DFT results

## layered LiRhO2 (space group R-3m)
HSE06 hybrid DFT results
computed band gap: 3.36 eV

## AgNb2Te4 (space group No. 6)
r2SCAN+rVV10 results
density: 7.37 g/cm³
energy above competing phases: 21 meV/atom
cohesive energy: 4.27 eV/atom
states at Fermi level: 0.43 per eV per atom

## YMn3FeB (space group No. 191)
r2SCAN meta-GGA results
net moment: 1.83 μB/atom

## rock-salt LiCl (space group Fm-3m)
r2SCAN meta-GGA results
net moment: 0.00 μB/atom

## LaCrN3 (space group No. 221)
DFT (PBE) results
net moment: 0.00 μB/atom

## Cr3SBr7 (space group No. 156)
r2SCAN+rVV10 results
net moment: 0.82 μB/atom

## Rb2ZnCrF6 (space group P4/mmm)
HSE06 hybrid DFT results
volume: 14.8 Å³/atom

## NaClO2 (space group C2/c)
HSE06 hybrid DFT results
computed least direct gap: 4.30 eV

## V3Fe2SiC3 (space group No. 123)
r2SCAN meta-GGA results
density: 6.20 g/cm³
cohesive energy: 6.05 eV/atom
states at Fermi level: 0.48 per eV per atom

## Ba4Ag3Ge20 (space group No. 223)
r2SCAN meta-GGA results
energy of formation: -0.30 eV/atom

## RbSbTeO6 (space group No. 74)
DFT (PBE) results
net moment: 0.00 μB/atom

## Be4Cl3F5 (space group P1)
HSE06 hybrid DFT results
computed band gap: 7.93 eV

## ordered Ga0.25Al0.75As (space group No. 115)
HSE06 with spin-orbit coupling results
excess of the least direct gap over the band gap by HSE06 with spin-orbit coupling: 0.01 eV
narrowing of HSE06's band gap by spin-orbit coupling: 0.11 eV

## TlMoF6 (space group No. 12)
r2SCAN meta-GGA results
volume: 16.6 Å³/atom

## UNiSi3 (space group No. 65)
r2SCAN meta-GGA results
net moment: 0.00 μB/atom

## K4SeS2 (space group R-3m)
G₀W₀@r2SCAN results
computed excess of the least direct gap over the band gap by G0W0, before the exciton: 0.00 eV